Relaxed structures from a DFT study of SiH2Cl2 adsorbed on Si-terminated IrSi(011) (axes b < a < c) precovered with 10.2 F per nm²

They can include metastable forms and reference structures, such as a clean host or a free molecule. Learned potentials proposed many of the starting structures, and made any amorphous part.

A slab (Cl2F16H2Ir48Si49), relaxed in rev-vdW-DF2 with the first 48 atoms held:
117
Lattice="13.176 0 0 -5.5698 11.9409 0 0 0 25" pbc="T T F"
Si 6.923 2.416 6
Si -0.296 2.818 6
Si 2.237 5.401 6
Si 8.194 5.803 6
Si -2.449 8.386 6
Si 3.507 8.788 6
Si 6.04 11.371 6
Si -1.179 11.774 6
Ir 0.398 0.6 6.788
Ir 4.62 2.107 6.788
Ir 8.888 3.585 6.788
Ir -0.066 5.092 6.788
Ir 4.201 6.571 6.788
Ir 8.423 8.078 6.788
Ir -0.485 9.556 6.788
Ir 3.737 11.063 6.788
Ir 6.696 0.194 7.05
Ir 10.963 1.672 7.05
Ir 2.009 3.179 7.05
Ir 6.277 4.657 7.05
Ir -2.677 6.164 7.05
Ir 1.59 7.643 7.05
Ir 5.812 9.15 7.05
Ir -3.096 10.628 7.05
Si 2.703 0.961 7.837
Si 8.66 1.364 7.837
Si 11.193 3.947 7.837
Si 3.973 4.349 7.837
Si 6.506 6.932 7.837
Si -0.713 7.334 7.837
Si 1.82 9.917 7.837
Si 7.777 10.319 7.837
Si 12.434 0.724 8.916
Si 5.215 1.126 8.916
Si 7.747 3.709 8.916
Si 0.528 4.111 8.916
Si 3.061 6.694 8.916
Si 9.018 7.096 8.916
Si -1.625 9.68 8.916
Si 4.331 10.082 8.916
Ir 10.131 0.415 9.704
Ir 1.222 1.894 9.704
Ir 5.444 3.401 9.704
Ir 9.712 4.879 9.704
Ir 0.758 6.386 9.704
Ir 5.025 7.864 9.704
Ir -3.929 9.371 9.704
Ir 0.339 10.849 9.704
Ir 7.489 1.491 9.85
Ir 2.829 4.485 9.932
Ir 7.134 5.928 9.872
Ir -1.906 7.455 9.947
Ir 2.435 8.925 9.87
Ir 6.583 10.407 9.933
Ir -2.262 11.926 9.895
Ir -1.347 2.979 9.975
Si 9.507 2.627 10.514
Si 4.865 5.62 10.637
Si 0.162 8.62 10.64
Si -4.551 11.588 10.625
Si -1.205 5.323 10.712
Si 7.278 8.223 10.691
Si 2.607 11.234 10.66
Si 3.673 2.217 10.827
Si 0.031 1.904 11.851
Si 1.303 5.365 11.863
Si -3.33 8.248 11.889
Si -0.845 11.085 11.874
Si 5.181 11.079 11.924
Ir 10.842 1.58 12.255
Ir 10.033 5.665 12.277
Ir 5.311 8.51 12.32
Ir 2.081 3.099 12.431
Ir -3.138 10.694 12.362
Ir 6.814 0.169 12.534
Ir 8.354 3.064 12.454
Ir -0.61 4.053 12.519
Ir 6.069 4.463 12.526
Ir -1.053 8.833 12.54
Ir 3.621 5.883 12.597
Ir 7.469 11.702 12.58
Ir 7.846 7.222 12.744
Ir 1.387 7.572 12.704
Ir 3.151 10.053 12.668
Ir 4.163 1.331 12.971
Si 10.415 3.589 13.524
Si 1.808 0.869 13.566
Si 6.352 2.239 13.558
Si 0.815 9.887 13.551
Si 4.065 3.753 13.655
Si 8.122 5.07 13.681
Si 5.724 6.524 13.683
Si 3.411 7.976 13.799
Si 2.938 11.773 14.196
F 9.833 0.778 14.402
F -0.02 5.112 14.585
Si 0.251 6.75 14.558
Si 8.091 8.628 14.583
F -3.703 9.503 14.581
F 6.996 9.818 14.704
F -1.266 7.273 14.791
H 4.282 0.667 15.055
F 10.547 3.574 15.118
F 0.593 9.963 15.146
F 1.585 0.926 15.159
F 6.545 2.337 15.162
F 3.992 3.904 15.247
F 8.167 4.96 15.275
F 5.673 6.521 15.284
F 3.514 8.078 15.389
F 2.556 11.601 15.73
F 0.964 6.96 15.962
F 8.122 7.926 16.005
Si 4.463 0.371 16.564
H 5.898 0.246 16.879
Cl -2.072 10.556 16.959
Cl 3.632 1.894 17.628

A slab (Cl2F16H2Ir48Si49), relaxed in rev-vdW-DF2 with the first 48 atoms held:
117
Lattice="13.176 0 0 -5.5698 11.9409 0 0 0 25" pbc="T T F"
Si 6.923 2.416 6
Si -0.296 2.818 6
Si 2.237 5.401 6
Si 8.194 5.803 6
Si -2.449 8.386 6
Si 3.507 8.788 6
Si 6.04 11.371 6
Si -1.179 11.774 6
Ir 0.398 0.6 6.788
Ir 4.62 2.107 6.788
Ir 8.888 3.585 6.788
Ir -0.066 5.092 6.788
Ir 4.201 6.571 6.788
Ir 8.423 8.078 6.788
Ir -0.485 9.556 6.788
Ir 3.737 11.063 6.788
Ir 6.696 0.194 7.05
Ir 10.963 1.672 7.05
Ir 2.009 3.179 7.05
Ir 6.277 4.657 7.05
Ir -2.677 6.164 7.05
Ir 1.59 7.643 7.05
Ir 5.812 9.15 7.05
Ir -3.096 10.628 7.05
Si 2.703 0.961 7.837
Si 8.66 1.364 7.837
Si 11.193 3.947 7.837
Si 3.973 4.349 7.837
Si 6.506 6.932 7.837
Si -0.713 7.334 7.837
Si 1.82 9.917 7.837
Si 7.777 10.319 7.837
Si 12.434 0.724 8.916
Si 5.215 1.126 8.916
Si 7.747 3.709 8.916
Si 0.528 4.111 8.916
Si 3.061 6.694 8.916
Si 9.018 7.096 8.916
Si -1.625 9.68 8.916
Si 4.331 10.082 8.916
Ir 10.131 0.415 9.704
Ir 1.222 1.894 9.704
Ir 5.444 3.401 9.704
Ir 9.712 4.879 9.704
Ir 0.758 6.386 9.704
Ir 5.025 7.864 9.704
Ir -3.929 9.371 9.704
Ir 0.339 10.849 9.704
Ir 7.512 1.494 9.884
Ir -1.363 2.987 9.941
Ir 2.814 4.502 9.881
Ir 7.109 5.917 9.908
Ir -1.866 7.451 9.916
Ir 2.436 8.925 9.885
Ir 6.635 10.464 9.906
Ir -2.283 11.872 9.93
Si 3.519 2.265 10.603
Si 7.323 8.247 10.617
Si -1.181 5.264 10.719
Si 4.824 5.645 10.719
Si 0.12 8.625 10.689
Si 2.625 11.225 10.695
Si 9.44 2.663 10.775
Si -4.556 11.602 10.771
Si -3.187 8.343 11.836
Si 0.087 1.964 11.918
Si 6.111 2.45 11.928
Si 8.517 5.021 11.9
Si 1.26 5.453 11.921
Si 3.928 7.982 11.912
Si -0.825 10.998 11.906
Si 5.308 11.36 11.927
Ir 2.072 3.195 12.317
Ir 10.894 1.758 12.448
Ir -2.619 6.092 12.411
Ir 1.602 7.8 12.41
Ir 5.892 9.091 12.364
Ir 6.86 0.201 12.482
Ir 4.162 1.338 12.557
Ir 6.128 4.801 12.563
Ir 3.509 5.763 12.617
Ir 7.988 7.343 12.575
Ir -3.219 10.636 12.639
Ir -0.591 4.146 12.738
Ir -0.89 8.842 12.731
Ir 3.297 10.234 12.674
Ir 7.499 11.799 12.758
Ir 8.376 2.842 12.924
Si 4.197 3.532 13.542
Si 9.092 0.523 13.592
Si 1.034 9.924 13.634
Si 10.452 3.679 13.968
Si 8.663 9.104 14.016
F 10.079 5.238 14.525
Si 5.964 6.12 14.541
F 5.617 7.735 14.474
Si 0.063 5.227 14.745
Si -2.958 11.668 14.746
H 7.879 2.844 14.836
F 1.739 1.067 14.934
F 1.631 5.565 14.93
F -0.637 6.666 14.938
F 7.491 9.857 14.864
F 4.138 0.183 15.021
F 4.112 3.32 15.131
F -3.639 8.362 15.14
F 9.322 0.391 15.177
F 1.046 9.966 15.238
F 7.366 6.102 15.335
F 10.679 3.002 15.404
F 4.893 5.723 15.66
F -0.276 4.385 16.049
F -3.302 10.82 16.049
Si 7.281 2.847 16.305
H 6.15 3.787 16.319
Cl 6.643 0.959 16.687
Cl 8.706 3.456 17.61

A slab (Cl2F16H2Ir48Si49), relaxed in rev-vdW-DF2 with the first 48 atoms held:
117
Lattice="13.176 0 0 -5.5698 11.9409 0 0 0 25" pbc="T T F"
Si 6.923 2.416 6
Si -0.296 2.818 6
Si 2.237 5.401 6
Si 8.194 5.803 6
Si -2.449 8.386 6
Si 3.507 8.788 6
Si 6.04 11.371 6
Si -1.179 11.774 6
Ir 0.398 0.6 6.788
Ir 4.62 2.107 6.788
Ir 8.888 3.585 6.788
Ir -0.066 5.092 6.788
Ir 4.201 6.571 6.788
Ir 8.423 8.078 6.788
Ir -0.485 9.556 6.788
Ir 3.737 11.063 6.788
Ir 6.696 0.194 7.05
Ir 10.963 1.672 7.05
Ir 2.009 3.179 7.05
Ir 6.277 4.657 7.05
Ir -2.677 6.164 7.05
Ir 1.59 7.643 7.05
Ir 5.812 9.15 7.05
Ir -3.096 10.628 7.05
Si 2.703 0.961 7.837
Si 8.66 1.364 7.837
Si 11.193 3.947 7.837
Si 3.973 4.349 7.837
Si 6.506 6.932 7.837
Si -0.713 7.334 7.837
Si 1.82 9.917 7.837
Si 7.777 10.319 7.837
Si 12.434 0.724 8.916
Si 5.215 1.126 8.916
Si 7.747 3.709 8.916
Si 0.528 4.111 8.916
Si 3.061 6.694 8.916
Si 9.018 7.096 8.916
Si -1.625 9.68 8.916
Si 4.331 10.082 8.916
Ir 10.131 0.415 9.704
Ir 1.222 1.894 9.704
Ir 5.444 3.401 9.704
Ir 9.712 4.879 9.704
Ir 0.758 6.386 9.704
Ir 5.025 7.864 9.704
Ir -3.929 9.371 9.704
Ir 0.339 10.849 9.704
Ir 2.447 8.897 9.813
Ir 7.517 1.486 9.934
Ir 11.783 2.925 9.943
Ir 2.817 4.466 9.901
Ir 7.128 5.941 9.9
Ir -2.283 11.901 9.886
Ir -1.869 7.488 10.011
Ir 6.604 10.429 9.957
Si 0.216 8.622 10.637
Si 2.651 11.181 10.635
Si 3.505 2.247 10.711
Si 9.544 2.611 10.731
Si -1.174 5.232 10.705
Si 4.775 5.7 10.655
Si 7.221 8.26 10.737
Si -4.612 11.659 10.707
Si 8.534 4.809 11.835
Si -0.956 10.959 11.835
Si 0.027 2.058 11.879
Si 6.1 2.224 11.893
Si 1.344 5.361 11.857
Si -3.501 8.324 11.888
Si 5.354 11.158 11.936
Ir 6.126 4.588 12.316
Ir -3.224 10.597 12.333
Ir 1.094 11.804 12.382
Ir 2.148 3.149 12.494
Ir -2.678 6.111 12.467
Ir 7.853 6.967 12.536
Ir 1.478 7.715 12.518
Ir -1.213 8.638 12.47
Ir 8.315 2.698 12.646
Ir 3.291 10.164 12.631
Ir 4.157 1.28 12.699
Ir 10.78 1.521 12.657
Ir -0.551 4.337 12.697
Ir 3.62 5.758 12.689
Ir 5.649 8.719 12.724
Ir -5.509 11.89 12.806
Si -0.368 6.547 13.547
Si 4.305 3.554 13.607
Si 5.751 6.466 13.697
Si 3.567 7.952 13.665
Si 1.01 9.831 13.832
Si 9.281 0.113 13.936
Si 1.675 1.272 13.99
F -0.568 9.575 14.447
F 7.964 0.93 14.53
Si 6.621 9.294 14.742
F 2.778 0.341 14.797
Si 11.085 2.274 14.866
Cl 9.592 5.747 14.88
F 7.079 10.852 14.905
F -1.178 3.62 14.971
F 8.059 8.574 15.002
F 4.421 3.566 15.206
F -0.38 6.656 15.155
F 1.032 1.994 15.275
F 5.926 6.349 15.289
F 3.448 7.917 15.264
F 1.639 10.023 15.302
F 4.314 11.516 15.324
F 9.717 2.762 15.556
F 11.751 1.314 15.937
H -2.491 8.213 16.041
F 5.826 9.047 16.092
Si -3.15 7.004 16.575
H 8.699 7.176 17.198
Cl -1.946 5.935 17.812

A slab (Cl2F16H2Ir48Si49), relaxed in rev-vdW-DF2 with the first 48 atoms held:
117
Lattice="13.176 0 0 -5.5698 11.9409 0 0 0 25" pbc="T T F"
Si 6.924 2.416 6
Si -0.296 2.818 6
Si 2.237 5.401 6
Si 8.194 5.803 6
Si -2.449 8.386 6
Si 3.507 8.788 6
Si 6.04 11.371 6
Si -1.179 11.774 6
Ir 0.398 0.6 6.788
Ir 4.62 2.107 6.788
Ir 8.888 3.585 6.788
Ir -0.066 5.092 6.788
Ir 4.201 6.57 6.788
Ir 8.423 8.078 6.788
Ir -0.485 9.556 6.788
Ir 3.737 11.063 6.788
Ir 6.696 0.194 7.05
Ir 10.963 1.672 7.05
Ir 2.009 3.179 7.05
Ir 6.277 4.657 7.05
Ir -2.677 6.164 7.05
Ir 1.59 7.643 7.05
Ir 5.812 9.15 7.05
Ir -3.096 10.628 7.05
Si 2.703 0.962 7.837
Si 8.66 1.364 7.837
Si 11.193 3.947 7.837
Si 3.973 4.349 7.837
Si 6.506 6.932 7.837
Si -0.713 7.334 7.837
Si 1.82 9.917 7.837
Si 7.776 10.319 7.837
Si 12.434 0.724 8.916
Si 5.214 1.126 8.916
Si 7.748 3.709 8.916
Si 0.528 4.111 8.916
Si 3.061 6.694 8.916
Si 9.018 7.096 8.916
Si -1.625 9.68 8.916
Si 4.331 10.082 8.916
Ir 10.131 0.415 9.704
Ir 1.222 1.894 9.704
Ir 5.444 3.401 9.704
Ir 9.712 4.879 9.704
Ir 0.758 6.386 9.704
Ir 5.025 7.864 9.704
Ir -3.929 9.371 9.704
Ir 0.339 10.849 9.704
Ir 7.508 1.503 9.896
Ir 11.77 2.933 9.913
Ir 7.129 5.947 9.897
Ir -1.869 7.443 9.871
Ir 2.387 8.901 9.938
Ir -2.238 11.922 9.917
Ir 2.846 4.508 10.019
Ir 6.656 10.486 10.011
Si 3.535 2.271 10.74
Si 9.471 2.662 10.741
Si -1.182 5.233 10.703
Si 4.877 5.634 10.695
Si 7.337 8.244 10.704
Si 2.592 11.222 10.66
Si -4.467 11.585 10.729
Si 0.044 8.656 10.801
Si -0.117 1.963 11.834
Si 3.698 7.931 11.836
Si -3.094 8.483 11.841
Si 6.173 2.478 11.866
Si 8.543 5.091 11.887
Si 1.329 5.245 11.856
Si -0.807 11.096 11.928
Si 5.158 11.222 11.851
Ir 6.782 0.21 12.387
Ir 1.908 2.912 12.441
Ir -2.623 6.18 12.368
Ir 5.741 8.861 12.436
Ir 10.745 1.62 12.502
Ir 6.197 4.883 12.545
Ir 3.538 5.72 12.578
Ir 1.352 7.595 12.554
Ir 7.339 11.689 12.582
Ir -0.678 4.199 12.74
Ir 8.063 7.427 12.699
Ir 3.178 10.197 12.684
Ir -3.167 10.94 12.657
Ir 4.224 1.433 12.771
Ir 8.431 2.952 12.778
Ir -1.026 8.994 12.828
Si 5.888 6.858 13.934
Si 9.481 0.154 14.025
Si 1.95 0.999 13.981
Si 4.982 3.396 14.032
Si 10.402 3.749 14.008
Si 0.112 6.106 14.038
Si 8.757 9.36 14.023
Si 1.786 9.075 14.328
F 0.359 0.736 14.524
F 4.309 6.655 14.516
F 9.954 5.272 14.552
F 8.279 0.852 14.88
F 3.764 3.993 14.913
F -1.006 6.939 14.875
F 7.527 9.944 14.9
F 0.538 9.813 15.039
F -3.443 8.749 15.148
F 6.037 2.924 15.155
F 1.06 5.542 15.208
F 4.887 11.573 15.189
H 5.194 0.421 15.419
F 2.585 1.148 15.447
F 10.678 3.092 15.447
F 6.603 6.919 15.371
F 2.664 8.627 15.581
Si 5.248 0.1 16.878
Cl -1.689 10.552 17.242
H 1.025 11.582 17.292
Cl 4.759 1.774 17.951

A slab (F16Ir48Si48), relaxed in rev-vdW-DF2 with the first 48 atoms held:
112
Lattice="13.176 0 0 -5.5698 11.9409 0 0 0 25" pbc="T T F"
Si 6.923 2.416 6
Si -0.296 2.818 6
Si 2.237 5.401 6
Si 8.194 5.803 6
Si -2.449 8.386 6
Si 3.507 8.788 6
Si 6.04 11.371 6
Si -1.179 11.774 6
Ir 0.398 0.6 6.788
Ir 4.62 2.107 6.788
Ir 8.888 3.585 6.788
Ir -0.066 5.092 6.788
Ir 4.201 6.571 6.788
Ir 8.423 8.078 6.788
Ir -0.485 9.556 6.788
Ir 3.737 11.063 6.788
Ir 6.696 0.194 7.05
Ir 10.963 1.672 7.05
Ir 2.009 3.179 7.05
Ir 6.277 4.657 7.05
Ir -2.677 6.164 7.05
Ir 1.59 7.643 7.05
Ir 5.812 9.15 7.05
Ir -3.096 10.628 7.05
Si 2.703 0.961 7.837
Si 8.66 1.364 7.837
Si 11.193 3.947 7.837
Si 3.973 4.349 7.837
Si 6.506 6.932 7.837
Si -0.713 7.334 7.837
Si 1.82 9.917 7.837
Si 7.777 10.319 7.837
Si 12.434 0.724 8.916
Si 5.215 1.126 8.916
Si 7.747 3.709 8.916
Si 0.528 4.111 8.916
Si 3.061 6.694 8.916
Si 9.018 7.096 8.916
Si -1.625 9.68 8.916
Si 4.331 10.082 8.916
Ir 10.131 0.415 9.704
Ir 1.222 1.894 9.704
Ir 5.444 3.401 9.704
Ir 9.712 4.879 9.704
Ir 0.758 6.386 9.704
Ir 5.025 7.864 9.704
Ir -3.929 9.371 9.704
Ir 0.339 10.849 9.704
Ir 7.512 1.496 9.891
Ir -1.358 2.989 9.938
Ir 2.814 4.503 9.886
Ir 7.102 5.915 9.918
Ir -1.867 7.456 9.93
Ir 2.443 8.922 9.878
Ir 6.632 10.46 9.886
Ir -2.289 11.871 9.931
Si 3.513 2.264 10.605
Si 7.337 8.235 10.643
Si 9.484 2.653 10.721
Si -1.184 5.273 10.728
Si 4.818 5.652 10.714
Si 0.133 8.62 10.685
Si 2.636 11.213 10.681
Si -4.566 11.598 10.779
Si 0.069 1.96 11.924
Si 6.074 2.396 11.903
Si 8.499 5.071 11.865
Si 1.244 5.446 11.932
Si -3.246 8.343 11.853
Si -0.844 10.974 11.897
Si 5.29 11.396 11.932
Si 3.989 7.949 11.992
Ir 2.047 3.184 12.315
Ir 6.842 0.166 12.443
Ir -2.647 6.103 12.412
Ir 1.628 7.787 12.399
Ir 5.905 9.143 12.37
Ir 10.881 1.766 12.47
Ir 6.152 4.669 12.539
Ir 4.123 1.317 12.563
Ir 3.512 5.724 12.611
Ir -0.626 4.141 12.74
Ir 7.918 7.393 12.662
Ir -0.899 8.817 12.714
Ir 3.312 10.229 12.668
Ir -3.22 10.644 12.652
Ir 8.368 2.841 12.761
Ir 7.488 11.793 12.769
Si 4.176 3.514 13.542
Si 9.016 0.536 13.587
Si 1.026 9.901 13.62
Si 10.35 3.645 13.98
Si 8.63 9.172 14.054
F 10.07 5.255 14.469
Si 0.005 5.215 14.751
Si 6.475 5.18 14.809
Si -2.919 11.684 14.761
F -0.662 6.673 14.921
F 7.481 9.914 14.939
F 4.176 0.222 15.013
F 1.759 1.069 14.955
F 1.577 5.508 14.962
F 7.647 6.28 15.023
F 4.138 3.413 15.144
F -3.648 8.41 15.147
F 9.094 0.484 15.184
F 1.036 9.975 15.221
F 10.424 3.041 15.458
F 5.234 5.892 15.519
F 6.94 3.95 15.71
F -0.4 4.377 16.038
F -3.233 10.831 16.066
